Se2 Sr2 Te1 (No. 139), pressure: 2 GPa by LAK → calculated smallest direct gap 1.917 eV
ordered AlP0.4As0.6 (No. 119), pressure: 4 GPa by mBJ → calculated smallest direct gap 2.199 eV
AgH4C2N3Te2 (No. 14) by rVV10 → calculated smallest direct gap 2.114 eV
Ba2 O1 Se3 Si1 (No. 11) by HSE12 → calculated smallest direct gap 3.729 eV